Calculated properties

Ti2CaO5 (Pmmn, #59) / r²SCAN / first-order pressure coefficient of the electronic gap 4.0 meV/GPa / calculated volumetric deformation potential of the energy gap -0.24 eV / calculated direct band gap deformation potential ∂Eg,dir/∂ln V -0.24 eV / bulk modulus (K) 58.5 GPa
LaAgS2O8 (P-1, #2) / r2SCAN+SOC / bandgap (r2SCAN, SOC included) 3.97 eV
V2TaSi6 (C222, #21) / r²SCAN / V/N 13.2 A^3/atom
GaCo2Tm6 (Immm, #71) / r²SCAN (remark: metallic, and in good metals electrons carry most of the heat) / bulk/shear modulus ratio 1.83 / speed of longitudinal sound waves 3.34 km/s / transverse speed of sound 1.88 km/s / Debye velocity 2.09 km/s / Debye temp. 220 K / minimal lattice thermal conductivity (k_min) 0.49 W/(m·K)